{"compound": "Pca2_1 HfO2(001) ferroelectric capacitor with Si-terminated WSi2(001) electrodes under short-circuit boundary conditions", "system": "8 cation planes thick, tetragonal WSi2 strained to fit the film, abrupt single-domain model, polarization counted from cubic fluorite, polarized from bottom to top, with one O moved from the film's outermost layer into the electrode at the top interface, one per 52 Å², neutral cell", "method": "LDA on r²SCAN+rVV10 geometries", "remark": "the same calculation in r2SCAN+rVV10 missed its lab check", "energy to move that O into the electrode [eV]": 4.02}